{"formula": "Ge4SPoTe2", "sg": "Fmm2", "xc": "PET-MAD-S 1.6 (machine-learned potential)", "lowest optical phonon frequency at Γ (imaginary shown as negative) [cm-1]": -65.62}
{"formula": "Y2Fe2O5", "sg": "P42/m", "xc": "PET-OMat-S (machine-learned potential)", "lowest optical phonon frequency at Γ (imaginary shown as negative) [cm-1]": 82.58}
{"formula": "WTl2OF5", "sg": "I4mm", "xc": "PET-OMat-S (machine-learned potential)", "lowest optical phonon frequency at Γ (imaginary shown as negative) [cm-1]": -38.47}
{"formula": "C6H4S4", "sg": "P-1", "case": "at 0.5 GPa", "xc": "r²SCAN+D3(BJ)", "lowest optical phonon frequency at Γ (imaginary shown as negative) [cm-1]": 26.04}
{"formula": "Co2Cu2MoTa3", "sg": "No. 99", "xc": "GGA-PBEsol", "lowest optical phonon frequency at Γ (imaginary shown as negative) [cm-1]": -59.04}
{"formula": "AgCu2Sb", "sg": "No. 123", "xc": "PET-OMat-S (machine-learned potential)", "lowest optical phonon frequency at Γ (imaginary shown as negative) [cm-1]": 54.76}
{"formula": "Ni4AuAl3", "sg": "P4/mmm", "xc": "PET-OMat-S (machine-learned potential)", "lowest optical phonon frequency at Γ (imaginary shown as negative) [cm-1]": 103.7}
{"formula": "C3H6N8", "sg": "No. 2", "xc": "rVV10", "lowest optical phonon frequency at Γ (imaginary shown as negative) [cm-1]": 51.52}
{"formula": "C10H9NO2", "sg": "No. 4", "case": "P = 1 GPa", "xc": "r²SCAN+D3(BJ)", "lowest optical phonon frequency at Γ (imaginary shown as negative) [cm-1]": 46.56}
{"formula": "As2Ba3Bi", "sg": "No. 189", "xc": "GGA-PBEsol", "lowest optical phonon frequency at Γ (imaginary shown as negative) [cm-1]": 33.28}
{"formula": "Ge2Mo5Ru", "sg": "No. 115", "xc": "GGA-PBEsol", "lowest optical phonon frequency at Γ (imaginary shown as negative) [cm-1]": 107.1}
{"formula": "YInOS2", "sg": "P4/nmm", "xc": "MACE-MPA-0 (machine-learned potential)", "lowest optical phonon frequency at Γ (imaginary shown as negative) [cm-1]": 26.38}